First-principles data

Compound; Space group; Functional; Remark; Result
PrMoO4Br; P-1, #2; DFT (r2SCAN); -; "⟨q_Bader⟩(Pr) 2.29 e; ⟨q_Bader⟩(Mo) 2.76 e; ⟨q_Bader⟩(O) -1.08 e; ⟨q_Bader⟩(Br) -0.71 e"
Ba3Y2O6; I4/mmm; DFT (r2SCAN); -; "elastic constant C11 133 GPa; elastic constant C12 91.6 GPa; elastic constant C13 58.2 GPa; elastic constant C33 139 GPa; elastic constant C44 35.8 GPa; elastic constant C66 61.4 GPa"
Rh2SnP; Pmmn; DFT (r2SCAN); metallic, and in good metals electrons carry most of the heat; "B/G ratio 3.06; longitudinal sound velocity 5.16 km/s; shear-wave speed c_s 2.46 km/s; Debye-averaged speed of sound 2.77 km/s; Debye temperature (Θ_D) 325 K; κ_L,min 0.87 W/mK"
CsTeSe3; P21/c; r2SCAN+rVV10; -; "slope of E_g versus pressure -73.3 meV/GPa; theoretical band gap volume deformation potential 1.33 eV; theoretical a_V (lowest direct gap) 1.14 eV; modulus of hydrostatic compression 18.1 GPa"
Ca3Ag3Al8; Immm, #71; DFT (r2SCAN); -; E_f -0.3 eV/atom
SrCu2S2; I4/mmm, #139; DFT (r2SCAN); -; average volume per atom 18 Å³/atom
Y3Au2In; P4/mmm, #123; DFT (r2SCAN); -; "nearest-neighbour Y–Au distance 3.08 Å; nearest-neighbour Y–In distance 3.26 Å"
Li4Ca2MgSi2N6; C2/m; DFT (r2SCAN); -; "main component V_zz of the EFG tensor at Si 2.78 ×10²¹ V/m²; electric field gradient asymmetry η at the silicon nucleus 0.41"